Simulation summary

gaseous TeCl3, name: tellurium trichloride by G0W0@ωB97X-D3(BJ)//ωB97X-D3(BJ) (remark: not checked against measurements) => IE of occupied level 13, numbered from the top with degenerate levels merged 20.1 eV, IE of occupied level 14, numbered from the top with degenerate levels merged 20.8 eV, IE of occupied level 15, numbered from the top with degenerate levels merged 24.8 eV, IE of occupied level 16, numbered from the top with degenerate levels merged 26.7 eV
gaseous BMe2(OPh), name: dimethyl(phenoxy)borane by G0W0@ωB97X-D3(BJ)//ωB97X-D3(BJ) => IE of occupied level 13, numbered from the top with degenerate levels merged 15.6 eV, IE of occupied level 14, numbered from the top with degenerate levels merged 16.8 eV, IE of occupied level 15, numbered from the top with degenerate levels merged 18.1 eV, IE of occupied level 16, numbered from the top with degenerate levels merged 19.9 eV, IE of occupied level 17, numbered from the top with degenerate levels merged 20.0 eV
gaseous Zr(NH2)2(NMe2), name: diamido(dimethylamido)zirconium by G0W0@ωB97X-D3(BJ)//ωB97X-D3(BJ) (remark: not checked against measurements) => IE of occupied level 13, numbered from the top with degenerate levels merged 15.8 eV, IE of occupied level 14, numbered from the top with degenerate levels merged 15.8 eV, IE of occupied level 15, numbered from the top with degenerate levels merged 19.8 eV, IE of occupied level 16, numbered from the top with degenerate levels merged 22.9 eV, IE of occupied level 17, numbered from the top with degenerate levels merged 25.3 eV, IE of occupied level 18, numbered from the top with degenerate levels merged 27.0 eV
gaseous Zr(OEt)4, name: tetraethoxozirconium by G0W0@ωB97X-D3(BJ)//ωB97X-D3(BJ) (remark: not checked against measurements) => IE of occupied level 13, numbered from the top with degenerate levels merged 23.6 eV, IE of occupied level 14, numbered from the top with degenerate levels merged 29.5 eV, IE of occupied level 15, numbered from the top with degenerate levels merged 37.1 eV
gaseous Mo(CF3)F5, name: pentafluoro(trifluoromethyl)molybdenum by G0W0@ωB97X-D3(BJ)//ωB97X-D3(BJ) (remark: not checked against measurements) => IE of occupied level 13, numbered from the top with degenerate levels merged 24.1 eV, IE of occupied level 14, numbered from the top with degenerate levels merged 37.0 eV, IE of occupied level 15, numbered from the top with degenerate levels merged 37.9 eV, IE of occupied level 16, numbered from the top with degenerate levels merged 38.9 eV
gaseous CoClBr, name: bromochlorocobalt by G0W0@ωB97X-D3(BJ)//ωB97X-D3(BJ) (remark: not checked against measurements) => IE of occupied level 13, numbered from the top with degenerate levels merged 24.1 eV, IE of occupied level 14, numbered from the top with degenerate levels merged 24.9 eV
gaseous Ge(NHMe)(NEtMe), name: (ethylmethylamido)(methylamido)germanium by G0W0@ωB97X-D3(BJ)//ωB97X-D3(BJ) => IE of occupied level 13, numbered from the top with degenerate levels merged 17.1 eV, IE of occupied level 14, numbered from the top with degenerate levels merged 19.6 eV
gaseous CFClBr, name: bromochlorofluoromethyl radical by G0W0@ωB97X-D3(BJ)//ωB97X-D3(BJ) (remark: not checked against measurements) => IE of occupied level 13, numbered from the top with degenerate levels merged 21.8 eV, IE of occupied level 14, numbered from the top with degenerate levels merged 25.7 eV, IE of occupied level 15, numbered from the top with degenerate levels merged 27.8 eV, IE of occupied level 16, numbered from the top with degenerate levels merged 39.3 eV
gaseous NbO(OMe)2, name: dimethoxooxoniobium by G0W0@ωB97X-D3(BJ)//ωB97X-D3(BJ) (remark: not checked against measurements) => IE of occupied level 13, numbered from the top with degenerate levels merged 26.5 eV, IE of occupied level 14, numbered from the top with degenerate levels merged 30.5 eV
gaseous Ge(dmamp), name: (1-dimethylamino-2-methyl-2-propoxo)germanium by G0W0@ωB97X-D3(BJ)//ωB97X-D3(BJ) (remark: not checked against measurements) => IE of occupied level 13, numbered from the top with degenerate levels merged 13.9 eV, IE of occupied level 14, numbered from the top with degenerate levels merged 14.1 eV, IE of occupied level 15, numbered from the top with degenerate levels merged 14.4 eV, IE of occupied level 16, numbered from the top with degenerate levels merged 14.8 eV, IE of occupied level 17, numbered from the top with degenerate levels merged 15.4 eV, IE of occupied level 18, numbered from the top with degenerate levels merged 16.8 eV